DFT results

Task: estimate the HSE03 result for cubic La2Mn2O7 (space group #227).
Answer: net spin moment 0.55 Bohr magnetons per atom